Q: What does DD-RSH-CAM give for a neutral Na vacancy (site 4 of 4) in Na4FeO3 (Cc) (32-atom cell) (remark: doubtful: the run may have ended in a false, metastable or unconverged electronic or spin state)?
A: The computed widest gap in the density of states around E_F is 1.168 eV, the computed energy of the lowest unoccupied state relative to the highest occupied state is 1.168 eV and the total spin magnetic moment of the cell is 15 μB.

Q: What does rSCAN give for a Ta-for-Nb substitution in cubic perovskite BaNbO3 (Pm-3m, no. 221) (1 in 8) (remark: doubtful: it includes the strain energy of another functional's geometry)?
A: The substitution energy is -0.21 eV.